Calculated properties

[DFT-LDA] silver aluminium sulfide (P3m1, No. 156), +0.75% biaxial strain in the (11-20) plane: energy relative to the unstrained cell = 1.202 meV/atom, mean in-plane stress, positive in tension = 1.443 GPa